Simulation summary

compound	case	method	remark	energy of molecular adsorption, with negative values meaning bound [eV]
bare Cu(111) surface	H2 adsorbed on a full inhibitor layer of pivalic acid (bound by tBuCOOH → C5H9O2* + ½ H2; 3.4 per nm²), 1.48 nm² periodic slab model	optB88-vdW//r2SCAN+rVV10	r2SCAN+rVV10 missed its lab check on layers' densities and losses	-0.13